DFT results

monoclinic YWO₄ (C2); r2SCAN+U and HSE06 (remark: signs depend on the cell's orientation); piezoelectric stress coefficient (e34): 0.74 C/m²; piezoelectric stress coefficient (e36): -0.37 C/m²
calcium ferrite-type CaAl2O4 (Pnma), at 300 K; r2SCAN; frequency below which heat is carried (50%): 152 cm-1; frequency below which heat is carried (90%): 345 cm-1
hexagonal CuFeO₂, at a temperature of 600 K; r2SCAN+U; lattice thermal conductivity: 9.9 W/(m K); isotopically pure lattice thermal conductivity: 9.9 W/(m K); lattice thermal conductivity in 100 nm grains: 6.4 W/(m K); lattice thermal diffusivity: 2.9 mm²/s; isochoric heat capacity: 3.39 MJ/(m³ K); heat capacity weighted anharmonic linewidth percent of frequency: 4.5
triclinic CuMn₂(PO₄)₃ (P1̄), at a temperature of 300 K; r2SCAN+U; lattice thermal conductivity (a): 1.8 W/(m K); lattice thermal conductivity (b): 1.8 W/(m K); lattice thermal conductivity (c): 1.6 W/(m K)
DyBi2O4I (P4/mmm), at 300 K; r2SCAN; cubic forces at classical thermal displacements percent of harmonic: 15; four phonon percent of heat carrying phonons scattering: 12; tunnelling percent of conductivity: 4
cubic SrCaAuAs (F4̄3m), at a temperature of 300 K; r2SCAN+rVV10; frequency below which heat is carried in 100 nm grains (50%): 96 cm-1; frequency below which heat is carried in 100 nm grains (90%): 162 cm-1
monoclinic KYW₂O₈ (C2/c), holes; HSE06 with spin–orbit coupling (remark: The holes are so heavy that they may hop rather than move in bands, which the calculation assumes); Seebeck coefficient at 300 K (doping 1e+18 per cm³): 743 μV/K; Seebeck coefficient at 300 K (doping 1e+19 per cm³): 544 μV/K; Seebeck coefficient at 300 K (doping 1e+20 per cm³): 346 μV/K; Seebeck coefficient at 300 K (doping 1e+21 per cm³): 149 μV/K
orthorhombic SrCaCdP₂ (Cmc2₁), at a temperature of 600 K; r2SCAN+rVV10; lattice thermal conductivity (a): 1.9 W/(m K); lattice thermal conductivity (b): 1.1 W/(m K); lattice thermal conductivity (c): 1.2 W/(m K)
monoclinic Mg₂NiNb₂O₈ (C2/c), at a temperature of 300 K; r2SCAN+U; lattice thermal conductivity: 5.9 W/(m K); isotopically pure lattice thermal conductivity: 5.9 W/(m K); lattice thermal conductivity in 100 nm grains: 4.2 W/(m K); lattice thermal diffusivity: 2.1 mm²/s; isochoric heat capacity: 2.82 MJ/(m³ K); heat capacity weighted anharmonic linewidth percent of frequency: 1.7
orthorhombic CaTiN₂ (Pmmn); r2SCAN with spin–orbit coupling (remark: The undoped crystal's own electrons and holes change the coefficient by 10 μV/K or more up to 10¹⁸ per cm³ at 900 K, and the second set's often at heavier doping and lower temperature too. Those values hang on the gap, and on giving electrons and holes the same relaxation time. r2SCAN usually makes a gap too narrow. HSE06 gives these bands a gap of 1.84 eV); undoped Seebeck coefficient (a, 600 K): -376 μV/K; undoped Seebeck coefficient (a, 900 K): -221 μV/K; undoped Seebeck coefficient (b, 600 K): -301 μV/K; undoped Seebeck coefficient (b, 900 K): -188 μV/K; undoped Seebeck coefficient (c, 600 K): 1097 μV/K; undoped Seebeck coefficient (c, 900 K): 828 μV/K
triclinic Cd(C₂H₆OS)₂(SCN)₂ (P1̄), holes; r2SCAN with spin–orbit coupling; highest power factor over relaxation time (300 K): 11 ×10¹⁰ W/(m K² s); highest power factor over relaxation time (600 K): 14 ×10¹⁰ W/(m K² s); highest power factor over relaxation time (900 K): 15 ×10¹⁰ W/(m K² s)
NaNpF4 (I41/amd); r2SCAN; energy of formation: -3.75 eV per atom